PdAuZn (I4mm, #107) was studied in GGA-PBEsol, where its lowest Γ-point phonon frequency excluding acoustic modes (imaginary reported as negative) equals 97.47 cm-1, its phonon-limited basal-plane resistivity at 300 K equals 5.355 micro-ohm cm, its c-axis resistivity due to electron-phonon scattering at 300 K equals 4.274 micro-ohm cm, its electron-phonon coupling constant λ equals 0.203 and its electronic mean free path at T = 300 K equals 22.77 nm.

Within PET-OMat-S (machine-learned potential), Ti2InAl (P4/mmm, #123) is found to have a lowest Γ-point phonon frequency excluding acoustic modes (imaginary reported as negative) of 109.9 cm-1.

Hf2Nb3Pt (R-3m, #166) was studied in GGA-PBEsol, where its lowest Γ-point phonon frequency excluding acoustic modes (imaginary reported as negative) equals 85.76 cm-1.

Within GGA-PBEsol, Ag2In2SeS3 (C2, #5) (+1% (001) biaxial strain) is found to have a lowest Γ-point phonon frequency excluding acoustic modes (imaginary reported as negative) of 30.36 cm-1.

MgZrIrCo (F-43m, #216) was studied in HSE, where its lowest Γ-point phonon frequency excluding acoustic modes (imaginary reported as negative) equals 187.1 cm-1.

beta-triberyllium dinitride (+1.2% (0001) biaxial strain) was studied in PET-OMAD-S (machine-learned potential), where its lowest Γ-point phonon frequency excluding acoustic modes (imaginary reported as negative) equals 213.5 cm-1.

Within r2SCAN+D3(BJ), α-Bi2SeO5 (Aem2) is found to have a lowest Γ-point phonon frequency excluding acoustic modes (imaginary reported as negative) of 16.20 cm-1.

Ti3S (Cmcm, #63) was studied in MACE-MPA-0 (machine-learned potential), where its lowest Γ-point phonon frequency excluding acoustic modes (imaginary reported as negative) equals 125.7 cm-1.

Within vdW-DF, AlGeTe2 (R-3m, #166) (with the lattice vectors of InGeTe2) is found to have a lowest Γ-point phonon frequency excluding acoustic modes (imaginary reported as negative) of -96.34 cm-1.

Y3SeS2 (P-3m1, #164) was studied in GGA-PBEsol, where its lowest Γ-point phonon frequency excluding acoustic modes (imaginary reported as negative) equals 113.3 cm-1, its phonon-limited basal-plane resistivity at 300 K equals 27.48 micro-ohm cm, its c-axis resistivity due to electron-phonon scattering at 300 K equals 29.32 micro-ohm cm, its electron-phonon coupling constant λ equals 0.614 and its electronic mean free path at T = 300 K equals 4.679 nm.

Within GGA-PBEsol, Sr2Y2O5 (C2/m, #12) (with the lattice vectors of Sr2Sc2O5) is found to have a lowest Γ-point phonon frequency excluding acoustic modes (imaginary reported as negative) of -124.3 cm-1.

RbMg4Bi3 (P4/mmm) was studied in PET-OMat-S (machine-learned potential), where its lowest Γ-point phonon frequency excluding acoustic modes (imaginary reported as negative) equals 37.83 cm-1, its κ_l,avg (300 K) equals 0.754 W/mK, its 300 K lattice thermal conductivity (LTC) transverse to the c axis equals 1.010 W/mK, its c-axis phonon thermal conductivity κ_ph at T = 300 K equals 0.242 W/mK and its direction-averaged lattice contribution to the thermal conductivity at 300 K with every element isotopically pure equals 0.770 W/mK.

CaScCu2Pb2 (P-3m1, #164) (+1.5% (0001) biaxial strain) was studied in SevenNet-0 (machine-learned potential), where its lowest Γ-point phonon frequency excluding acoustic modes (imaginary reported as negative) equals 46.86 cm-1.

Within r²SCAN, Ge3SnSeTe3 (P4/mmm, #123) is found to have a lowest Γ-point phonon frequency excluding acoustic modes (imaginary reported as negative) of -125.1 cm-1.

Within GGA-PBEsol, RbSnSb (R3m) is found to have a lowest Γ-point phonon frequency excluding acoustic modes (imaginary reported as negative) of 57.79 cm-1, a κ_l,avg (300 K) of 2.066 W/mK, a 300 K lattice thermal conductivity (LTC) transverse to the c axis of 2.234 W/mK, a c-axis phonon thermal conductivity κ_ph at T = 300 K of 1.729 W/mK and a direction-averaged lattice contribution to the thermal conductivity at 300 K with every element isotopically pure of 2.093 W/mK.

Within HISS, CsRbHOCl (P1, #1) (-0.75% (001) biaxial strain) is found to have a lowest Γ-point phonon frequency excluding acoustic modes (imaginary reported as negative) of 34.17 cm-1.